Crystal; Symmetry; System; Functional; Remark; Result
amorphous As2Se3; -; one triplet O2 molecule, at one cell's bottleneck, centred 1.79 Å from the nearest atom of the undisturbed glass, closest contact O to Se 2.81 Å; rev-vdW-DF2 on r²SCAN+rVV10 geometries; "not checked against measurements; a learned potential made the glass; the search can miss sites where the gas takes an electron or reacts; a lower path may be missing; the top is approximate, as no saddle converged"; "bottleneck energy of the easiest permeation path through the glass, relative to the permeant in vacuum 0.50 eV; percolation barrier for diffusion through the glass, measured from the deepest site 0.67 eV"
initially bare Ag(111), after adsorbing 10.4 Br per nm²; -; reaction Br(g) → Br(surface), 0.86 nm² cell; r²SCAN+rVV10; "this method missed its lab check; a rebuilt layer, which a real surface needn't reach"; coverage-averaged reaction energy, 0 → this coverage -2.61 eV
unpassivated RuO2(110) surface; -; reaction H2S → SH* + H* (dissociative adsorption), 1.18 nm² surface cell; RPBE//r²SCAN+rVV10; "not checked against measurements; its electronic state is in doubt; r2SCAN+rVV10's magnetism here may be an artefact"; "adsorption energy before reaction (negative if bound) -0.62 eV; reaction energy ΔE, separated reactants → product -1.15 eV"
single chromium adatom at an A-type step, with its square microfacet, on Rh(111); -; -; transition-state theory on r²SCAN+rVV10 with PBEsol's prefactor; "this method missed its lab check on barriers; the slab's magnetism may be an artefact"; "ledge-diffusion hop rate per path along the step bottom at 25 °C 560000 s⁻¹; ledge-diffusion hop rate per path along the step bottom at 100 °C 1.4e+07 s⁻¹; ledge-diffusion hop rate per path along the step bottom at 250 °C 5.7e+08 s⁻¹; ledge-diffusion hop rate per path along the step bottom at 400 °C 4.4e+09 s⁻¹"
solid Zr(C6H10NO)2(NEt2)2 (C6H10NO has SMILES CN=C(C)C=C(C)[O-]); -; molecular solid, C2/c, 2 f.u. per primitive cell; rev-vdW-DF2; -; lowest optical phonon frequency at Γ 23 cm⁻¹
Si0.5Ge0.5(100) decorated with OH on each dimer's Si atom and H on its Ge atom, zigzag along the row; -; band of the torsion of OH bonded to Si (2 modes per cell) at the reacting site after the step O-H* + MoO2Cl2 → O-MoO2Cl* + HCl, cell area 1.2 nm²; r²SCAN+rVV10; "one random arrangement of the alloy; the product may have lower forms"; "intensity-weighted ⟨ν̃_harm⟩ 426 cm⁻¹; ω_harm (D in place of H) 303 cm⁻¹"
amorphous In-Ga-Zn oxide (In:Ga:Zn = 1:2:1); -; "Ga atom (bonded to 5 O; to 4 O without the defect; 2.51 Å from the defect) at interstitial H (charge +1; as a hydroxyl; nearest metals Ga at 2.5 Å, Ga at 2.5 Å, Zn at 2.9 Å, In at 3.0 Å and In at 4.0 Å)"; HSE06 on r²SCAN geometries; "such values missed their lab check; a learned potential made the glass; includes a lasting rearrangement of the glass; the sign means little, as η is near 1"; C_Q(⁷¹Ga) 21.1 MHz
amorphous 3:2:1 indium-gallium-zinc oxide; -; O atom (bonded to 2 In, 1 Ga and 1 Zn at 1.89 to 2.19 Å), quenched, defect-free, sample ID 3; LAK on r²SCAN geometries; "such values missed their lab check; a learned potential made the glass"; ¹⁷O NMR quadrupolar coupling parameter C_Q 1.65 MHz
ScF3 bulk; Pm-3m; etch reaction ScF3(s) + 3 CH3COOH(g) → Sc(CH3COO)3(g) + 3 HF(g); rev-vdW-DF2//r²SCAN+rVV10; only r2SCAN+rVV10 has a lab check's verdict; net reaction energy per atom removed 2.91 eV
amorphous SiO2 surface with 4.1 OH groups per nm²; -; band of the C-H stretch of CH3 bonded to C (one mode per cell) at the reacting site before the step (O)2Hf(NEtMe)2* + H2O → (O)2Hf(NEtMe)(OH)* + HNEtMe (earlier: Hf(NEtMe)4 binds at O-H and loses NEtMe as HNEtMe, then the grafted group loses NEtMe as HNEtMe to another O-H), cell area 1.5 nm²; rev-vdW-DF2; "not checked against measurements; one small patch, and a learned potential made the glass"; out-of-plane IR intensity per cell 1.2 km/mol
Al(CH3CH(CH2)CH3)F2 adsorbed on the aluminum-terminated (110) face of D0₂₃-type ZrAl3; -; -; RPBE//rev-vdW-DF2; the same calculation in rev-vdW-DF2 missed its lab check on binding energies; "harmonic-oscillator adsorption free energy at 10 Pa, 200 °C 0.12 eV; harmonic-oscillator adsorption free energy at 10 Pa, 300 °C 0.41 eV; harmonic-oscillator adsorption free energy at 10 Pa, 400 °C 0.69 eV"
HfZrO4; Pc; (Sc_{Hf}–H_{i}) defect complex, polar orthorhombic phase, Hf and Zr in alternate (001) planes, charge -1, spin 1/2, about C1 symmetry, nucleus: Sc with 7 O at 2.10 to 2.32 Å and 1 H at 2.36 Å, part of the defect, 3.77 Å from the atom with the most spin; r²SCAN on HSE06 geometries; "not checked against measurements; this charge is never the stable one"; ⁴⁵Sc quadrupolar coupling constant CQ -8.42 MHz